We ran r2SCAN+rVV10 with HSE06 band edges on R3m GeTe(11-20) on I4/mmm Na2HgO2(001) (remark: this method missed its lab check) and found that its valence band offset of the film with respect to the substrate is 0.50 eV.
We ran DFT (r2SCAN) on a FeLu/SiO<sub>2</sub> gate stack (remark: a learned potential made the glass; the effective work function missed its lab check) and found that its unrelaxed work of adhesion is 1.930 J/m².
When RbPbMnBr5 [C2/c] is calculated with r2SCAN + spin-orbit coupling, the orbital moment of Mn with magnetisation in the [1 0 0.23] direction is 0.015 Bohr magnetons and the orbital magnetic moment of manganese with spins along the b axis is 0.013 Bohr magnetons.
We ran r2SCAN + spin-orbit coupling on tetragonal FeRh<sub>2</sub>Zn intermetallic [P4/mmm] and found that its magnetocrystalline anisotropy energy per unit volume is 0.67 MJ/m³ and its magnetic anisotropy energy (MAE) is 0.22 meV per magnetic atom.
When Rh2NiGe [Fmmm] is calculated with r2SCAN + spin-orbit coupling, the orbital magnetic moment of nickel with spins along the b axis is 0.037 Bohr magnetons.
When an aluminum substitutional on germanium in trigonal potassium hexafluorogermanate (defect formation energy minimized over growth conditions) is calculated with r2SCAN with HSE06 band edges (remark: further charges may be stable), the defect formation energy with E<sub>F</sub> halfway between the VBM and CBM is -0.61 eV.
We ran DFT (r2SCAN) on Mg2Pd4AuTe [R-3m] and found that its main component V<sub>zz</sub> of the EFG tensor at Au is 2.28 ×10²¹ V/m², its Au quadrupolar asymmetry parameter η<sub>Q</sub> is 0.00, its Au quadrupolar coupling constant C<sub>Q</sub> (absolute value) is 30.2 MHz and its highest Au NQR frequency is 15.1 MHz.
When Mg4PtSn [C2/c] is calculated with DFT (r2SCAN), the main component V<sub>zz</sub> of the EFG tensor at Pt is -37.7 ×10²¹ V/m² and the Pt quadrupolar asymmetry parameter η<sub>Q</sub> is 0.48.